Computed values

1. CuAlO2 (10-10) (P63/mmc) with a NiO (100) (Fm-3m) overlayer: r2SCAN+rVV10 with HSE06 band edges Ev(NiO) - Ev(CuAlO2) 0.565 eV, Ec(NiO) - Ec(CuAlO2) 1.69 eV
2. Zr2Ni (101) (I4/mcm)/Cu (100) (Fm-3m) interface, fit 3: r2SCAN+rVV10 work of interfacial separation 3.49 J/m2, minimum distance across the interface d_min 2.38 Å, contact potential -0.962 eV
3. Ga0.8125Al0.1875N/In0.25Al0.6875Ga0.0625N heterojunction (substrate: Ga0.8125Al0.1875N(10−10)): HSE06+SOC (remark: this method failed a lab check: barrier for holes) Ev(Al0.1875Ga0.8125N) - Ev(In0.25Al0.6875Ga0.0625N) 0.198 eV
4. NiSi (001) (Pnma)/Co2FeAl (110) (Fm-3m) interface: r2SCAN+rVV10 work of interfacial separation 3.40 J/m2, minimum distance across the interface d_min 2.18 Å, contact potential -0.319 eV
5. ZnTiN2 [P3m1], partner: Ag(111), face: (1 1 0): r2SCAN work of adhesion at the interface with Ag(111) calculated with the r2SCAN functional 0.80 J/m2, wetting ratio with the silver (111) surface calculated using the r²SCAN meta-GGA 0.44, specific interfacial energy in contact with silver (111) using the r2SCAN functional 1.63 J/m2
6. BaTiO3 (210) (P4mm) contacted by La10Si8O3 (10-10) (P6/mmm): r2SCAN+rVV10 with HSE06 band edges (remark: this method failed a lab check: a barrier's change between two metals on one substrate) n-type Schottky barrier 0.0473 eV, p-type Schottky barrier 3.24 eV
7. single-layer phosphorene supported on V (110): r2SCAN+rVV10 with HSE06 band edges (remark: the sheet didn't stay whole; this method failed a lab check: a barrier's change between two contacts, against spectra) n-type Schottky barrier 0.803 eV, p-type Schottky barrier 0.715 eV
8. Bi2Se3 on Mo0.25W0.75Se2: HSE06 with r2SCAN's spin-orbit shift (remark: unreliable, as it has next to no gap) calculated band gap of Mo0.25W0.75Se2 1.74 eV, calculated band gap of Bi2Se3 0.915 eV